DFT results

Within HSE06, a regular O atom (as a self-trapping site) near the interface of amorphous Al2O3 on amorphous InGa3Zn2O8 (at a depth of 5.8 Å in amorphous InGa3Zn2O8 from interface 1, with 1 Ga and 2 In nearest neighbors) (remark: one site in one model; shallow levels aren't counted) is found to have a stable charge state q for any EF in the a-InGa3Zn2O8 gap of 0.00 e.